First-principles data

We ran DFT-PBEsol on the band of the wag of SiH2 bonded to I and N (one mode per cell) at the reacting site after the step N-H* + SiH2I2 → N-SiH2I* + HI on β-Si3N4(0001) with 6.0 NH2 and 6.0 NH per nm² (1.5 nm² cell) (remark: not checked against measurements; the product may have lower forms) and found that its IR intensity per cell with the field normal to the surface is 1.6 km/mol.
We ran r²SCAN+rVV10 on the band of the O-H stretch of OH bonded to two Zr (the lower in wavenumber of 2 such; one mode per cell) at the reacting site after the step O-H* + HfCl4 → O-HfCl3* + HCl on hydroxylated m-ZrO2(-111) surface at a bridging OH coverage of 4.5 nm⁻² (cell covering 1.3 square nanometres) (remark: not checked against measurements; the product may have lower forms) and found that its IR intensity per cell with the field normal to the surface is 22 km/mol.
We ran rev-vdW-DF2 on the band of the symmetric N-H stretch of weakly hydrogen-bonded NH2 bonded to Si (one mode per cell) at the reacting site before the step N-H* + SiMe3(NMe2) → N-SiMe3* + HNMe2 on α-cristobalite SiO2(101) with 4.9 NH2 per nm² (1.6 nm² cell) (remark: not checked against measurements; one of several forms of this termination) and found that its IR intensity per cell with the field normal to the surface is 0.6 km/mol.
When the band of the symmetric O-H stretch of hydrogen-bonded OH2 bonded to Zn (4 modes per cell) on hydroxylated (10-10) surface of wurtzite ZnO (3.0 terminal OH/nm², 3.0 bridging OH/nm², 3.0 H2O/nm²) (cell covering 1.3 square nanometres) is calculated with DFT-PBEsol (remark: not checked against measurements; rough, from few k-points), the IR band intensity per simulation cell (sum over both field directions parallel to the surface) is 9700 km/mol.
We ran DFT-PBEsol on the band of the symmetric Ge-Si stretch of SiH2 bonded to two Ge (one mode per cell) at the reacting site after the step SiH2(g) → SiH2* (at neighbouring atoms of two dimers in one row (bare Ge and bare Ge)) on silicon (001) (clean, 2x1 reconstruction) (cell covering 2.4 square nanometres) (remark: not checked against measurements; the product may have lower forms; less sure, as it couples to atoms that were held) and found that its IR intensity per cell with the field normal to the surface is 0.2 km/mol.
We ran r²SCAN+rVV10 on the band of the symmetric N-H stretch of weakly hydrogen-bonded NH2 bonded to Al and Hf (one mode per cell) at the reacting site after the step N-H* + Hf(NMe2)4 → N-Hf(NMe2)3* + HNMe2 on AlN(10-10), with one NH2 on each top Al and one H on each top N (0.9 nm² cell) (remark: not checked against measurements; noisy force constants; the product may have lower forms) and found that its IR intensity per cell with the field normal to the surface is 0.9 km/mol.
When the band of the rock of CH3 bonded to N (the 2nd highest in wavenumber of 3 such; one mode per cell) at the reacting site after the step O-H* + SiMe2(NMe2)2 → O-SiMe2(NMe2)* + HNMe2 on hydroxylated monoclinic HfO2(-111), with 2.3 terminal OH and 2.3 bridging OH per nm² (1.3 nm² cell) is calculated with DFT-PBEsol (remark: not checked against measurements; the product may have lower forms; rough, from few k-points), the IR band intensity per simulation cell (sum over both field directions parallel to the surface) is 0.9 km/mol.
We ran DFT-PBEsol on the band of the symmetric Si-H stretch of SiH3 bonded to Ge (2 modes per cell) at the reacting site after the step Si2H6(g) → SiH3* + SiH3* (at the two atoms of one dimer (bare Ge and bare Ge)) on otherwise H-covered Ge(001)-2×1 (2.6 nm² cell) (remark: not checked against measurements; the product may have lower forms; rough, from few k-points) and found that its IR band intensity per simulation cell (sum over both field directions parallel to the surface) is 73 km/mol.
We ran rev-vdW-DF2 on the band of the in-plane vibration of H bonded to three Ru (the higher in wavenumber of 2 such; one mode per cell) at the reacting site before the step Et* + H* → C2H6 (earlier: C2H6 dissociates at a bond to H) on bare Ru(0001) surface (cell covering 1.0 square nanometres) (remark: not checked against measurements) and found that its IR intensity per cell with the field normal to the surface is 0.0 km/mol.
When the band of the bend of OH bonded to two Al (the higher in wavenumber of 2 such; 21 modes per cell) on hydroxylated α-Al2O3(0001), with 15.3 bridging OH per nm² (1.4 nm² cell) is calculated with rev-vdW-DF2 (remark: not checked against measurements), the IR intensity per cell with the field normal to the surface is 200 km/mol.
When the band of the Si-H stretch of SiH bonded to Ge and two Si (one mode per cell) at the reacting site after the step GeH4(g) → GeH3* + H* (at the two atoms of one dimer (bare Si and bare Si)) on clean Si0.75Ge0.25(001)-2×1 (2.4 nm² cell) is calculated with DFT-PBEsol (remark: not checked against measurements; the product may have lower forms), the IR intensity per cell with the field normal to the surface is 13 km/mol.
We ran DFT-PBEsol on the band of the symmetric Si-C stretch of CH3 bonded to Si (one mode per cell) at the reacting site after the step O-H* + SiMe3(NMe2) → O-SiMe3* + HNMe2 on hydroxylated bixbyite In2O3(111), with 3.4 bridging OH per nm² (1.8 nm² cell) (remark: not checked against measurements; the product may have lower forms) and found that its IR intensity per cell with the field normal to the surface is 0.0 km/mol.